First-principles data

* monoclinic Li5H4F (space group C2/m): r2SCAN meta-GGA ΔH_f -1.00 eV atom⁻¹
* tetragonal NbCdGa2 (space group P4/mmm): optB88-vdW D(E) averaged from about 0.2 eV below to about 0.2 eV above E_F 0.679 states/eV per atom, mean Fermi speed 4.112 10⁵ m/s
* rhombohedral NaIrF6 (space group R-3), uniaxial strain ∥ [1-100]: +1.5%: r2SCAN meta-GGA (remark: doubtful: the cells may be in different spin or electronic states, so their differences needn't come from the stated change; without LO-TO splitting) highest Γ-point phonon frequency 670 cm-1
* cubic Co3InC (space group Pm-3m): MACE-MPA-0 (machine-learned potential) mean atomic volume 11.2 Å³/atom
* Au5Cu (space group P4/mmm): optB88-vdW mean atomic volume 17.0 Å³/atom
* hexagonal Zr4InO2S (space group P-6m2): r2SCAN meta-GGA phonon-induced electrical resistivity parallel to the basal plane at 300 K 168.8 uOhm cm, phonon contribution to the c-axis resistivity at 300 K 164.8 uOhm cm, electron-phonon coupling constant λ 1.081, electronic mean free path at T = 300 K 1.528 nm
* tetragonal Cs2KMoBrF5 (space group I4mm), under biaxial strain of -3% in the (001) plane: r2SCAN+D3(BJ)-ATM magnetization M 0.30 μB/atom
* trigonal BaLaAg2Sb2 (space group P-3m1): DFT (PBEsol) ΔH_f -0.78 eV atom⁻¹
* monoclinic CdGeAsSb (space group Cc), under biaxial strain of -1% in the (100) plane: DFT (PBEsol) (remark: without LO-TO splitting) highest Γ-point phonon frequency 257 cm-1
* trigonal Bi3Sb2S (space group P-3m1): BEEF-vdW mean atomic volume 31.2 Å³/atom
* rhombohedral Al2NP (space group R3m), 2.5 GPa: r2SCAN0 calculated band-gap energy 1.28 eV
* rhombohedral Ca3La4O9 (space group R32): r2SCAN meta-GGA (remark: doubtful) reciprocal of the direction-averaged inverse hole effective mass 2.908 mₑ
* tetragonal Sc3RuAg2 (space group P4/mmm), uniaxial strain ∥ [001]: -1%: PET-OMat-S (machine-learned potential) E_strain 0.439 meV atom⁻¹, uniaxial stress (+ tensile, − compressive) -0.758 GPa
* orthorhombic Cs2CoRhS4 (space group Imm2): r2SCAN meta-GGA ω_max(Γ) of the simulation cell 374.7 cm-1, largest single-site spin moment (m_max) 2.113 μ_B
* Na2GaAlO4 (space group I-4): HSE06 hybrid DFT unit-cell parameter a 5.070 Å, unit-cell parameter c 7.853 Å, density 3.400 g/cm3, mean distance to the closest neighbouring atom 1.919 Å
* BaCN2 (space group R-3m): WC calculated smallest valence-to-conduction band gap at the same k-point 3.814 eV